DFT results

Calculations on NbWMn4 (space group P6_3mc, #186) with r²SCAN yield a formation energy of 0.03 eV/atom.
With r²SCAN, we obtain for ScTiCN (space group R3m, #160) a formation energy of -1.44 eV/atom.